DFT results

Compound, System, Functional, Specific surface energy [J/m^2]
hexagonal CdTe, "(11-20) facet, 11.7 Å thick", PET-OMAD-S (machine-learned potential), 0.23